According to PBE0-D3(BJ)/SMD//B3LYP-D4 with no outer waters, the aqueous conversion of [Co(HO2)(O2)(H2O)4] (octahedral, quintet, ligand bound by 2 O, protonated at O) to [Co(HO2)(O2)(H2O)3] (octahedral, singlet, ligand bound by 3 O, protonated at O) (balanced by liquid water; ligand, in any protonation state: peroxide) (remark: not checked against measurements; a ligand is largely a radical, so the oxidation state is only formal) has a standard Gibbs energy change (ΔG°, 25 °C) of 78.0 kJ mol⁻¹.

According to RPBE//rev-vdW-DF2, the dissociation of adsorbed CH2N into adsorbed HCN and H on Ni/Si-terminated NiSi(010) (b < a < c setting) (remark: not checked against measurements) has an energy of reaction with all species adsorbed separately of 0.02 eV.

At the rev-vdW-DF2 level, NO on Ru(10-11) (surface cell area 0.93 nm²) shows an adsorption energy per adsorbate averaged over the adlayer, 1.1 per square nanometre, negative if bound of -3.06 eV, an adsorption energy per adsorbate averaged over the adlayer, 3.2 per square nanometre, negative if bound of -3.07 eV, an adsorption energy per adsorbate averaged over the adlayer, 4.3 per square nanometre, negative if bound of -3.04 eV, an adsorption energy per adsorbate averaged over the adlayer, 7.6 per square nanometre, negative if bound of -2.88 eV, an adsorption energy per adsorbate averaged over the adlayer, 8.6 per square nanometre, negative if bound of -2.88 eV and an adsorption energy per adsorbate averaged over the adlayer, 9.7 per square nanometre, negative if bound of -2.85 eV.

According to harmonic transition-state theory on r²SCAN+rVV10//rev-vdW-DF2, the loss of bromine from Al(N(CH3)2)3Br* to form Al(N(CH3)2)3* and Br* on aluminum-terminated Al3Ti(110) (remark: the same calculation in rev-vdW-DF2 missed its lab check on barriers) has a log10 of the rate constant of the forward reaction in s⁻¹ at 200 °C of 5.4, a log10 of the rate constant of the forward reaction in s⁻¹ at 300 °C of 6.8, a log10 of the rate constant of the forward reaction in s⁻¹ at 400 °C of 7.9 and a log10 of the reverse reaction rate per site in s⁻¹ at unit coverages and 300 °C of 2.5.

According to PBE0-D3(BJ)//ωB97X-D3(BJ), gas-phase Mo(O2CH)⁺ production via e⁻ + Mo(O2CH)2 → Mo(O2CH)⁺ + O2CH + 2e⁻ (remark: not checked against measurements) has a thermodynamic energy threshold E_thr at 0 K of 12.04 eV.

According to LDA on PBEsol geometries, randomly distributed C interstitials in cubic RhAl intermetallic in Pm-3m, cubic (defect-to-lattice-site ratio 2.8:100) (remark: a cell changed shape, which a film might not allow) has a Fermi-level DOS per atom of 0.37 states/(eV atom).

According to optB88-vdW//rev-vdW-DF2, dissociation of adsorbed cyclo[C(CHCH2)CHCHCHCHCH] into cyclo[C(CHCH)CHCHCHCHCH]* and H* on Mo(110) (remark: the same calculation in rev-vdW-DF2 missed its lab check) has a transition-state energy relative to the adsorbed reactant of 0.65 eV and a transition-state energy referenced to the vapor-phase reactant of -3.09 eV.

According to DFT-HSE06, tetragonal Mg2Rh intermetallic in I4/mmm, tetragonal (remark: not checked against measurements) has a SF, summed over both spins of 23.3 Å⁻², a ⟨vF⟩ of 9.76 ×10⁵ m/s and a Fermi-level DOS per atom of 0.261 states/(eV atom).

According to ωB97M-V//r²SCAN+rVV10, GeH4 at the OH-terminated 4H-SiC(0001) surface, one OH per topmost Si (adsorbed as the whole molecule, 1.02 per square nanometre) (remark: not checked against measurements; an idealized termination) has an adsorbate binding energy Eb (more negative = stronger binding) of -0.22 eV.

According to HSE06-D3//r²SCAN+rVV10, the O3/α-Al2O3(0001) adsorption system, fluorinated surface with 15.3 bridging fluorine atoms/nm² (adsorbed as the whole molecule, 0.73 per square nanometre) (remark: not checked against measurements) has an adsorbate binding energy Eb (more negative = stronger binding) of -0.14 eV.

At the r²SCAN-D4//ωB97X-D3(BJ) level, MoCl4 + (CH3)3CNH2 → Mo((CH3)3CNH)Cl3 + HCl (protonolysis, gas phase) (remark: the same calculation in ωB97M-V missed its lab check on activation energies) shows a ΔH‡(298 K) relative to separated reactants on the triplet surface of 27.3 kJ mol⁻¹.

At the r²SCAN+rVV10 with PBEsol's Born charges and ε∞ level, TiO2:Ga (rutile, 2 Ga_Ti + 1 V_O in 8 f.u.) (pseudomorphic (101) film on SnO2, lowest-energy arrangement identified, space group P1, parent rutile axes, single-domain constant-strain response at 0 K) (remark: this method missed its lab check; for one orientation of the dopants; the cell is polar, so this may be a frozen ferroelectric's response; undoped rutile TiO2 comes out much too soft) shows a lowest principal static dielectric constant of 49.9, a middle principal value of the diagonalised static permittivity tensor of 84.6 and a largest principal component of the total (electronic + ionic) static dielectric tensor of 101.

According to r²SCAN+rVV10, a 4-layer stack of WSe2 in AbA BaB AbA BaB stacking (sites lettered from the bottom, anions in capitals) (remark: not checked against measurements) has an interlayer adhesion energy per interface of 22.47 meV Å⁻², a potential step (top vacuum minus bottom vacuum) of 0.0 mV and an out-of-plane 2D polarization (positive upward) of 0.000 pC/m.

At the HSE06 on r²SCAN geometries level, an O atom (bonded to 3 In; 3.03 Å from the defect) at an O vacancy (charge +2; the missing O was bonded to 1 In and 2 Ga; nearest metals Ga at 2.1 Å, In at 2.4 Å, Ga at 2.6 Å, In at 3.3 Å and In at 3.3 Å) in amorphous In-Ga oxide (In:Ga = 2:1) (remark: such values missed their lab check; a learned potential made the glass) shows a ¹⁷O QCC (C_Q) of 2.57 MHz.

According to transition-state theory on rev-vdW-DF2//r²SCAN+rVV10, the reaction O-H* + Hf(NMe2)4 → O-Hf(NMe2)3* + HNMe2 (Hf(NMe2)4 = tetrakis(dimethylamido)hafnium) at a full inhibitor layer of 1,2,4-triazole (bound by triazole + OH* → C2H2N3* + H2O; 4.2 per nm²), less one molecule per cell, on amorphous HfO2 film surface with an areal OH density of 6.7/nm² (A = 1.19 nm², P = 10 Pa) (remark: not checked against measurements; from a constrained structure, not a true saddle; one patch of a glass that a learned potential made; the top may be a constrained point on the way into the layer; with estimated vibrations) has a log10 of net reaction events per site per second at 150 °C, disregarding competing reactions of -5.1, a log10 of net reaction events per site per second at 250 °C, disregarding competing reactions of -5.6 and a log10 of net reaction events per site per second at 350 °C, disregarding competing reactions of -5.9.

At the r²SCAN+rVV10 level, an inhibitor layer of ethanol (bound by EtOH → C2H5O* + ½ H2) on clean Pt(111) (1.67 nm² supercell) (remark: this method missed its lab check on layers' densities and losses) shows a saturated surface coverage, with filling stopped when sites run out or the energy gain per further molecule is more than 0.5 eV below that of the first of 4.2 molecules per nm².